{"formula": "Ag3Cu4Pt", "sg": "Pmm2", "xc": "PBEsol", "ΔH_f [eV atom⁻¹]": 0.03}